When Ta substituting for Ti (site 1 of 2) in Ti4Si3Ge (P2/m) (25% Ta) is calculated with GGA-PBEsol, the electronic DOS in a window of about ±0.4 eV centered on the Fermi energy is 0.588 states/eV per atom.

We ran GGA-PBEsol on a neutral missing hafnium atom (v_Hf) (site 1 of 2) in ordered Hf0.8Zr0.2N (R-3m) (simulation box of 40 atoms) and found that its electronic DOS in a window of about ±0.4 eV centered on the Fermi energy is 0.262 states/eV per atom.

We ran GGA-PBE on a neutral Au-on-In antisite in AuInSe2 (R3m) (28-atom cell) and found that its electronic DOS in a window of about ±0.4 eV centered on the Fermi energy is 0.206 states/eV per atom.

When VGeH (P-6m2) is calculated with GGA-PBEsol, the electronic DOS in a window of about ±0.4 eV centered on the Fermi energy is 0.427 states/eV per atom.